Simulation summary

r2SCAN+U gives NiAs₂O₄ [No. 135] a crystallographic density D_x of 4.70 g/cm³ and an E_compound − E_competing phases of -40 meV/atom.
r2SCAN gives NaY₂Al₇C₇ [No. 160] a crystallographic density D_x of 3.54 g/cm³, an E_compound − E_competing phases of 56 meV/atom and a cohesive energy E_c of 5.49 eV per atom.
r2SCAN predicts that Cs₄SnTe₂Se₂ [No. 62] has a crystallographic density D_x of 4.13 g/cm³, an E_compound − E_competing phases of -19 meV/atom and a cohesive energy E_c of 2.91 eV per atom.
r2SCAN+rVV10 gives Hg₂ZnS₃ [No. 36] a crystallographic density D_x of 6.70 g/cm³, an E_compound − E_competing phases of 32 meV/atom and a cohesive energy E_c of 2.52 eV per atom.